Computed values

one NH3 molecule on a suspended pristine bilayer of hexagonal SiO2, at its minimum within the opening; r2SCAN+rVV10; average in-plane outward relaxation of the nearest O atoms away from the guest: 0.04 Å; average in-plane outward relaxation of the nearest Si atoms away from the guest: 0.01 Å
one HCl molecule on free-standing graphene with a ten-atom hole (two fused rings) whose 8 rim atoms each carry one H, at the transition state for passing through; r2SCAN+rVV10; average in-plane outward relaxation of the nearest H atoms away from the guest: 0.15 Å; average in-plane outward relaxation of the nearest C atoms away from the guest: 0.07 Å